Simulation summary

Crystal  Space group  Case  Functional  Remark  O–Si–O valence angle [deg]
quartz (SiO2)  P3221  Si self-interstitial (Si_i), charge +2, C1 symmetry, atom: the defect's Si, with 2 O as neighbours  r²SCAN  further local modes may be missing  106